First-principles data

With r2SCAN meta-GGA, we obtain for trigonal Au₃Sb₂ [No. 164] a unscreened plasma energy of free electrons of 6.81 eV, a least unscreened plasma energy over polarisations of 6.11 eV, a lowest plasmon of 10.03 eV, a plasmonic quality −ε1/ε2 at 633 nm of 0.70, a sunlight absorbed by an opaque piece of 24 % and a daylight through a 10 nm film of 15 %.
Calculations on trigonal UCe₂Li₆N₆ [No. 162] with r2SCAN meta-GGA yield a mean Bader charge (Li) of 0.86 e, a mean Bader charge (Ce) of 1.90 e, a mean Bader charge (U) of 2.29 e and a mean Bader charge (N) of -1.87 e.
Calculations on Sm-type Tm with r2SCAN meta-GGA yield a unscreened plasma energy of free electrons of 2.96 eV, a least unscreened plasma energy over polarisations of 1.63 eV, a lowest plasmon of 12.52 eV, a plasmonic quality −ε1/ε2 at 633 nm of 0.08, a sunlight absorbed by an opaque piece of 45 % and a daylight through a 10 nm film of 26 %.
With r2SCAN meta-GGA, we obtain for cubic Be₁₃Tb [No. 226] a nearest neighbours (Be–Be) of 2.14 Å and a nearest neighbours (Tb–Be) of 3.00 Å.
With r2SCAN+rVV10, we obtain for rhombohedral Tl₂Hg₂Te [No. 166] an energy of formation of -0.19 eV/atom.
With HSE06 hybrid DFT, we obtain for trigonal Au₂SrBaP₂ [No. 164] a theoretical band gap with spin-orbit coupling of 0.00 eV.
Calculations on cubic GaV₃ [No. 225] with HSE06 hybrid DFT yield a theoretical least direct gap of 0.79 eV.
With r2SCAN meta-GGA, we obtain for tetragonal AgCu₂Sc₂ [No. 127] a plasma frequency of 3.64 eV, a rms Fermi velocity of 3.41 ×10⁵ m/s, a resistivity times mean free path of 14.5 ×10⁻¹⁶ Ω m², a lowest plasma frequency of 3.27 eV, a highest plasma frequency of 4.30 eV and a resistivity times mean free path along best axis of 11.7 ×10⁻¹⁶ Ω m².
With r2SCAN meta-GGA, we obtain for hexagonal Nb₄GeC₂As [No. 187] a states at the Fermi level of 0.34 per eV per atom.
Calculations on La2Fe3Ni [R-3m] with r2SCAN meta-GGA yield an energy of formation of 0.13 eV/atom.
With r2SCAN+rVV10, we obtain for GeS [Imm2] a theoretical least direct gap slope with log volume of 0.61 eV and a hydrostatic bulk modulus of 13.3 GPa. As measured, GeS (alpha-SnS type, Pnma) has a bulk modulus of 40.7 GPa.
With r2SCAN meta-GGA, we obtain for hexagonal PuSi₂ [No. 191] a largest spin moment within a sphere of 4.96 μB.
With r2SCAN+rVV10, we obtain for monoclinic GeN₂I₂ [No. 12] an electron mass (along b) of 0.26 m_e, an electron mass (along a) of 0.27 m_e and an electron mass (normal to the ab plane) of 34 m_e.
Calculations on triclinic Ta₂CrZn₂O₈ [No. 2] with HSE06 hybrid DFT yield a theoretical band gap of 2.58 eV.
With r2SCAN+U, we obtain for triclinic V₂Y₂O₇ [No. 2] a mean Bader charge (Y) of 2.27 e, a mean Bader charge (V) of 2.13 e and a mean Bader charge (O) of -1.26 e.
With r2SCAN meta-GGA, we obtain for hexagonal BiFe₃Y₃ [No. 176] a states at Fermi level with spin-orbit coupling of 0.64 per eV per atom.
With r2SCAN meta-GGA, we obtain for SrGaGe3 [P21/m] a colour CIELAB (L*) of 74, a colour CIELAB (a*) of -2, a colour CIELAB (b*) of -2 and a colour CIELAB (C*) of 3.
Calculations on cubic Al₃Fe₅ [No. 229] with r2SCAN meta-GGA yield a volume of 12.5 Å³/atom.
Calculations on orthorhombic LiKCs₂Te₂ [No. 72] with r2SCAN+rVV10 yield a field gradient Vzz (Cs) of 5.69 ×10²¹ V/m², a field gradient's asymmetry (Cs) of 0.61, a quadrupole coupling size (Cs) of 0.472 MHz, a highest NQR line (Cs) of 0.097 MHz, a field gradient Vzz (K) of -2.15 ×10²¹ V/m² and a field gradient's asymmetry (K) of 0.45.
Calculations on rhombohedral AgPd₃Sr₂ [No. 166] with r2SCAN meta-GGA yield a states at the Fermi level per eV per atom of its element (Sr 4d) of 0.38, a states at the Fermi level per eV per atom of its element (Pd 4d) of 0.18 and a states at the Fermi level per eV per atom of its element (Ag 4d) of 0.047.
Calculations on orthorhombic Ga₃Ag [No. 25] with r2SCAN meta-GGA yield a unscreened plasma energy of free electrons of 8.15 eV, a least unscreened plasma energy over polarisations of 6.12 eV, a lowest plasmon of 12.75 eV, a plasmonic quality −ε1/ε2 at 633 nm of 0.73, a sunlight absorbed by an opaque piece of 19 % and a daylight through a 10 nm film of 9 %.
Calculations on rhombohedral PuLi₈O₆ [No. 148] with r2SCAN+U yield a magnetisation of 0.32 T.
With r2SCAN meta-GGA, we obtain for orthorhombic GaLi₃As₂ [No. 72] an electron mass (along b) of 0.28 m_e, an electron mass (along c) of 0.38 m_e and an electron mass (along a) of 0.41 m_e.
Calculations on Ba2GaAl [R3m] with r2SCAN+rVV10 (remark: metallic, and in good metals electrons carry most of the heat) yield a bulk over shear modulus of 2.06, a longitudinal sound speed of 2.90 km/s, a transverse sound speed of 1.58 km/s, a mean sound speed of 1.76 km/s, a Debye temperature of 153 K and a minimum lattice thermal conductivity of 0.29 W/(m K).